Calculated properties

cesium nickel vanadium sulfide Cs₂NiVS₄ (space group C2/c, no. 15) by r2SCAN+rVV10 -> Curie Weiss temperature -14 K
tantalum manganese iron carbide TaMnFe₂C (space group P4/mmm, no. 123) by r²SCAN -> Curie Weiss temperature -1110 K